formula & functional & remark & result \\
\hline
single P atom adsorbed on clean TiN(100) & transition-state theory on r2SCAN+rVV10 & this method missed its lab check on barriers; the program warned about an electronic state & rate constant k_hop(25 °C) per path, easiest direction 2.8e-10 s⁻¹; rate constant k_hop(100 °C) per path, easiest direction 8.2e-06 s⁻¹; rate constant k_hop(250 °C) per path, easiest direction 1.0 s⁻¹; rate constant k_hop(400 °C) per path, easiest direction 700 s⁻¹ \\
single adsorbed Ir atom on Ir(111) surface-alloyed with Al to 25% of the top layer & transition-state theory on RPBE with r2SCAN+rVV10's prefactor & not checked against measurements; the added element's arrangement is assumed & rate constant k_hop(25 °C) per path, easiest direction 980000 s⁻¹; rate constant k_hop(100 °C) per path, easiest direction 1.9e+07 s⁻¹; rate constant k_hop(250 °C) per path, easiest direction 5.6e+08 s⁻¹; rate constant k_hop(400 °C) per path, easiest direction 3.6e+09 s⁻¹ \\
single Co atom adsorbed on a two-monolayer pseudomorphic Co film on Cu(111) & transition-state theory on RPBE with PBEsol's prefactor & not checked against measurements; the added element's arrangement is assumed & rate constant k_hop(25 °C) per path, easiest direction 6.1e+10 s⁻¹; rate constant k_hop(100 °C) per path, easiest direction 1.3e+11 s⁻¹ \\
a single Ru adatom on two layers of pseudomorphic Mo on Ta(110) & transition-state theory on PBEsol with r2SCAN+rVV10's prefactor & not checked against measurements; the added element's arrangement is assumed & rate constant k_hop(25 °C) per path, easiest direction 21 s⁻¹; rate constant k_hop(100 °C) per path, easiest direction 3100 s⁻¹; rate constant k_hop(250 °C) per path, easiest direction 950000 s⁻¹; rate constant k_hop(400 °C) per path, easiest direction 2.3e+07 s⁻¹ \\
single Mo atom adsorbed on Ag(110) & transition-state theory on r2SCAN+rVV10 & this method missed its lab check on barriers; the adatom is metastable, as it's lower once it enters or rearranges the surface; the prefactor is assumed, and may be tenfold off & rate constant k_hop(25 °C) per path, easiest direction 1.1e+09 s⁻¹; rate constant k_hop(100 °C) per path, easiest direction 5.6e+09 s⁻¹; rate constant k_hop(250 °C) per path, easiest direction 3.5e+10 s⁻¹; rate constant k_hop(400 °C) per path, easiest direction 9.6e+10 s⁻¹ \\
single Ru adatom on the Mo(110) surface alloy with 25 at.% Mn in the outermost layer & transition-state theory on r2SCAN+rVV10 with PBEsol's prefactor & not checked against measurements; the added element's arrangement is assumed & rate constant k_hop(25 °C) per path, easiest direction 0.0044 s⁻¹; rate constant k_hop(100 °C) per path, easiest direction 3.9 s⁻¹; rate constant k_hop(250 °C) per path, easiest direction 9100 s⁻¹; rate constant k_hop(400 °C) per path, easiest direction 660000 s⁻¹ \\
single Ir adatom on bare CoSi2(111), ending in a Si-Co-Si trilayer & transition-state theory on RPBE with r2SCAN+rVV10's prefactor & the same calculation in r2SCAN+rVV10 missed its lab check on barriers & rate constant k_hop(25 °C) per path, easiest direction 2.7e-23 s⁻¹; rate constant k_hop(100 °C) per path, easiest direction 3.4e-16 s⁻¹; rate constant k_hop(250 °C) per path, easiest direction 4.1e-08 s⁻¹; rate constant k_hop(400 °C) per path, easiest direction 0.0012 s⁻¹ \\
single Co adatom on Co(0001) under 3% biaxial compressive strain & transition-state theory on r2SCAN+rVV10 with RPBE's prefactor & not checked against measurements; only a scale, as the barrier is under 3 kT & rate constant k_hop(25 °C) per path, easiest direction 3.9e+11 s⁻¹; rate constant k_hop(100 °C) per path, easiest direction 5.6e+11 s⁻¹; rate constant k_hop(250 °C) per path, easiest direction 8.6e+11 s⁻¹; rate constant k_hop(400 °C) per path, easiest direction 1.1e+12 s⁻¹ \\
single Cu atom adsorbed on Rh(110) & transition-state theory on r2SCAN+rVV10 with PBEsol's prefactor & this method missed its lab check on barriers; the slab's magnetism may be an artefact & rate constant k_hop(25 °C) per path, easiest direction 12000 s⁻¹; rate constant k_hop(100 °C) per path, easiest direction 580000 s⁻¹; rate constant k_hop(250 °C) per path, easiest direction 4.7e+07 s⁻¹; rate constant k_hop(400 °C) per path, easiest direction 5.3e+08 s⁻¹ \\
single W adatom on Cl-covered Ru(0001) (θ_Cl = 0.25 ML) & transition-state theory on PBEsol & not checked against measurements; the adatom is metastable, as it's lower once it enters or rearranges the surface; it has partly or wholly broken a bond of the surface; the added element's arrangement is assumed; the prefactor is assumed, and may be tenfold off & rate constant k_hop(25 °C) per path, easiest direction 2.1e-05 s⁻¹; rate constant k_hop(100 °C) per path, easiest direction 0.084 s⁻¹; rate constant k_hop(250 °C) per path, easiest direction 1200 s⁻¹; rate constant k_hop(400 °C) per path, easiest direction 250000 s⁻¹ \\
a single Ru adatom on Si(111), with one F on each top Si atom & transition-state theory on rev-vdW-DF2 & the same calculation in r2SCAN+rVV10 missed its lab check on barriers; it lies within the top layers, so is no ordinary adatom; an idealized termination; the prefactor is assumed, and may be tenfold off & rate constant k_hop(25 °C) per path, easiest direction 2.8e-18 s⁻¹; rate constant k_hop(100 °C) per path, easiest direction 4.4e-12 s⁻¹; rate constant k_hop(250 °C) per path, easiest direction 5.6e-05 s⁻¹; rate constant k_hop(400 °C) per path, easiest direction 0.51 s⁻¹ \\
isolated Ru atom on a single MoS2 layer & transition-state theory on r2SCAN+rVV10 & this method missed its lab check on barriers & rate constant k_hop(25 °C) per path, easiest direction 0.011 s⁻¹; rate constant k_hop(100 °C) per path, easiest direction 9.9 s⁻¹; rate constant k_hop(250 °C) per path, easiest direction 24000 s⁻¹; rate constant k_hop(400 °C) per path, easiest direction 1.8e+06 s⁻¹ \\